Calculated properties

We ran HSE06 (relaxed in HSE06) on a-In-Ga-Zn-O (In:Ga:Zn = 3:1:1) containing an O_i defect (site that forms a peroxide in charge state 0, with one O bonded to In at 2.19 and 2.24 Å and the other to Zn at 2.05 Å and In at 2.21 and 2.22 Å) (remark: a learned potential made the glass; not checked against measurements, and a related check on crystals missed; one site in one model) and found that its (0/-1) charge transition level below the CBM is 0.37 eV, its (-1/-2) charge transition level below the CBM is 0.96 eV, its (0/-2) charge transition level above the VBM is 1.66 eV, its (0/-1) charge transition level above the VBM is 1.96 eV and its (-1/-2) charge transition level above the VBM is 1.37 eV.
When hydrogen interstitial embedded in the layer of an unsupported 1T-ZrS2 monolayer is calculated with HSE06 (remark: the same atoms are lower as another defect; such sites, shapes and spins missed their lab check), the net spin magnetic moment (q = +1) is 0.0 Bohr magnetons, the distance from H to the nearest S atom, charge state q = +1 is 1.37 angstrom, the Bader partial charge on the H atom, cell charge +1 is -0.13 e, the net spin magnetic moment (q = -1) is 0.0 Bohr magnetons, the distance from H to the nearest Zr atom, charge state q = -1 is 2.06 angstrom and the Bader partial charge on the H atom, cell charge -1 is -0.46 e.
When missing oxygen atom in the amorphous In2O3 network (180-atom supercell, sample 7) is calculated with HSE06 (remark: a learned potential made the glass; not checked against measurements; the RPA puts such levels lower in energy), the depth of the thermodynamic transition level ε(+2/0) below the CBM, using the most stable site for each charge is -0.40 eV.
When the gas-phase protolysis CoCp(CO)2 + HCl → CoCl(CO)2 + CpH is calculated with PBE0-D3(BJ)//ωB97X-D3(BJ) (remark: the same calculation in ωB97M-V missed its lab check on activation energies), the activation enthalpy ΔH‡ at 298 K for the triplet pathway from isolated reactants is 48.4 kJ/mol.
When the reaction benzaldehyde → C7H5O* + H* (by C-H scission, on the surface's metal atoms) on bare TiN(100) (1.16 nm² cell, gas at 10 Pa) is calculated with transition-state theory on rev-vdW-DF2//r2SCAN+rVV10 (remark: this method missed its lab check on sticking probabilities), the activation energy for reaction out of the adsorbed state from the Arrhenius equation at 250 °C is 1.78 eV, the log10 of the first-order rate constant for reaction of the adsorbed species, in s⁻¹, at 250 °C is -3.5 and the log10 of the probability of reaction per gas-surface collision at 250 °C is -5.1.
We ran optB88-vdW//r2SCAN+rVV10 on HfCl4 adsorbed on a full inhibitor layer of acetic acid (bound by AcOH + OH* → C2H3O2* + H2O; 6.7 per nm²) on amorphous HfO2 with 6.7 OH per 100 Å² of surface (surface cell area 1.19 nm²) (remark: not checked against measurements; one patch of a glass that a learned potential made) and found that its energy change on adsorption of the intact molecule (negative if bound) is -1.55 eV.
We ran r2SCAN on fcc Rh Σ9 (221)[1-10] symmetrical tilt grain boundary with P impurity (A = 0.87 nm² per solute) (remark: only its sign was checked against measurements; the host has moments that may be an artifact) and found that its effect of solute on work of separation, per solute atom, Rice-Wang (positive = cohesion-enhancing, negative = embrittling), ground-state solute site on either fracture surface is -0.47 eV and its change in ideal work of separation per area, solute in its most stable free-surface site on either side is -0.09 J m⁻².
When the reaction O-H* + Ru(tmm)(CO)3 → O-Ru(CO)3(tmm·H)* (Ru(tmm)(CO)3 = tricarbonyl(trimethylenemethane)ruthenium) at a full inhibitor layer of 3-hexyne (bound by hexyne + H* → C6H11*; 2.8 per nm²) on Cu2O(100) with 5.6 bridging OH/nm² (model of native copper oxide) (surface cell area 1.43 nm²) is calculated with r2SCAN+rVV10, the Bader charge of the reacting O atom at the transition state is -1.14 e, the Bader charge of the reacting H atom at the transition state is 0.43 e, the Bader charge of the reacting Ru atom at the transition state is 1.04 e and the Bader charge of the reacting C atom at the transition state is -0.20 e.
When gaseous AcOMe (name: methyl acetate) is calculated with PBE0-D3(BJ)//ωB97X-D3(BJ), the ionisation energy (vertical) is 10.31 eV and the adiabatic IP is 9.93 eV.
We ran r2SCAN on the Si adatom on Si-terminated C49 TiSi2(021) (ideal cut) (remark: this method missed its lab check on pure metals' adatoms; a lower path may exist; another, rearranged cut of this plane is lower; this ideal face wouldn't be stable in equilibrium) and found that its energy barrier to migration at right angles to [100] is 1.12 eV.
We ran r2SCAN on Hf0.5Zr0.5O2:(Sc,Ta) in the polar Pca2₁ phase, on 12.5% and 12.5% of cation sites respectively (zero external stress, one special quasi-random Hf12Zr12Sc4Ta4O64 cell, domain-wall-free switching with interchange of the spacer and polar layers) (remark: the same calculation in r2SCAN+rVV10 missed its lab check; another path to the same state is lower; real films switch at far lower fields) and found that its ideal coercive field from the steepest point of the switching energy profile, forward is 17.2 MV/cm and its backward intrinsic coercive field (maximum-slope estimate from the switching path) is 13.2 MV/cm.
When the gas-phase reaction CH2NH → CH2N + H is calculated with rev-vdW-DF2//PBE0-D3(BJ), the enthalpy change for the reaction at 298 K is 365.7 kJ/mol.
We ran dielectric-dependent range-separated hybrid r2SCAN on Ir on Pt's site beside a vacancy of Se in free-standing monolayer 1T-PtSe2 and found that its favoured charge state q for EF in the middle of the gap is 0.00 e, its most positive thermodynamically stable charge is 1 e and its minimum stable charge state is -1 e.
We ran LAK on r2SCAN geometries on an O atom (bonded to 1 Ga and 2 Zn; to 1 In, 1 Ga and 1 Zn without the defect; 1.55 Å from the defect) at interstitial H (charge -1; as a hydroxyl; nearest metals Ga at 2.5 Å, Zn at 2.6 Å, Zn at 2.7 Å, In at 2.7 Å and Zn at 2.8 Å) in amorphous InGaZnO4 (cooled at 270 K/ps) (remark: such values missed their lab check; a learned potential made the glass; it may ionize in a larger cell; metals trap two of the electrons, and in HSE06 such forms are almost never as stable as charge +1; includes a lasting rearrangement of the glass) and found that its ¹⁷O quadrupole coupling C_Q (eQV_zz/h) is -4.11 MHz.
We ran r2SCAN on interstitial hydrogen near the SiO2-on-Si0.75Ge0.25(110) interface, Si0.75Ge0.25 strained to Si (5.2 Å from interface 2 in a-SiO2, bonded to 1 O for q = +1 and to 1 Si for q = -1) (remark: one site in one model; a metastable level in HSE06; the same calculation in HSE06 missed its lab check) and found that its ε(0/-1) − E_VBM, Si0.75Ge0.25 is 0.12 eV.
We ran PW6B95-D3(BJ)//ωB97X-D3(BJ) on the gas-phase ligand-exchange reaction ZrCl4 + SiH2Cl2 → ZrHCl3 + SiHCl3 (remark: not checked against measurements; the saddle lies below the separated products; a lower saddle may exist) and found that its singlet TS enthalpy relative to isolated reactants (T = 298 K) is 85.8 kJ/mol.
When the etch step (*N)2(*NH)SiCl + H2O(g) → (*N)2(*NH)Si(OH) + HCl(g) (H2O replacing Cl) on (0001) face of beta-Si3N4 bearing 6.0 chlorine atoms and 6.0 NH groups per square nanometer (cell area 1.50 nm²) is calculated with r2SCAN+rVV10 (remark: one edge is a state of the slab's back), the highest occupied level of the slab relative to the vacuum level before reaction is -6.42 eV, the pre-reaction lowest unoccupied energy level of the slab with respect to vacuum is -1.85 eV and the highest occupied eigenvalue of the reacted slab, referenced to the vacuum level, with no gas-phase products present is -6.40 eV.
When the reaction SiMe3(OMe) → SiMe3* + OMe* (SiMe3(OMe) = methoxytrimethylsilane) on bare ruthenium(0001) (surface cell area 1.01 nm²) is calculated with optB88-vdW//r2SCAN+rVV10 (remark: not checked against measurements), the reaction energy before product desorption, relative to the separated reactants, with the surface annealed is -0.90 eV.
We ran r2SCAN on r2SCAN+rVV10 geometries on the clean (111) surface of silver and found that its electron work function is 4.43 eV.
We ran ωB97M-V/C-PCM//B3LYP-D4 with no outer waters on the aqueous equilibrium [VO2(H2O)4]⁺ + C6H6O2 ⇌ [VO(C6H5O2)(OH)(H2O)2]⁺ + 2 H2O (ligand, in any protonation state: catecholate) (remark: not checked against measurements, and ωB97M-V/SMD's mean absolute error on binding constants is 8.1 log units) and found that its log K at 25 °C is 0.9.
When perovskite CaTiO3 with 5 Zr for Ti in 8 formula units (one quasi-random cell, stress-free, space group P1) is calculated with r2SCAN+rVV10 (remark: not checked against measurements), the maximum displacement of oxygen atoms from their ideal sites is 0.70 angstrom.
When a ZrO2(001) thin-film capacitor (polar Pca21 phase, NiO2-terminated LaNiO3(001) electrodes, short-circuited) (8 cation planes thick, cubic perovskite LaNiO3 strained to fit the film, abrupt single-domain model, polarization counted from cubic fluorite) is calculated with r2SCAN+rVV10 (remark: not checked against measurements; the electrode is strained by up to 5.7%; an electrode reconstructed; carriers spilled into the film in r2SCAN+rVV10, so barriers and fields reflect a pinned band edge, not the interface), the film-center-to-bulk ratio of out-of-plane polarization is 95 %.
When a Zn atom (bonded to 5 O; 3.71 Å from the defect) at an O vacancy holding one H (charge +1; as H on metal; the missing O was bonded to 2 Ga and 1 Zn; nearest metals Ga at 1.8 Å, Zn at 2.2 Å, Ga at 2.8 Å, Ga at 3.1 Å and Ga at 3.3 Å) in a-GaZnO (Ga:Zn = 2:1) is calculated with LAK on r2SCAN geometries (remark: such values missed their lab check; a learned potential made the glass), the electric quadrupole interaction constant C_Q(⁶⁷Zn) is 22.6 MHz.
When an As interstitial defect (As_{i}) in 3C-SiC in F-43m, cubic (q = +5, without phonon-carrier scattering) is calculated with r2SCAN + T-matrix and Boltzmann transport (remark: this method missed its lab check on dopants that give free carriers; the defect's scattering is probably a little low; may not be converged in the phonon mesh), the n_defect for a 10% reduction in κL at 300 K is 2.7e+18 cm^-3 and the n_defect for a 50% reduction in κL at 300 K is 4.5e+19 cm^-3.